Calculated properties

Q: What does PBEsol give for the ordered Si0.5Sn0.5(0001) surface [P6_3/mmc] (H-passivated thin film, t = 13.8 Å)?
A: The computed Eg^dir is 0.441 eV.